First-principles data

MgMoO4 (C2/c) by HSE06 => average Mg-site bond length (2 nearest neighbors) 1.988 angstrom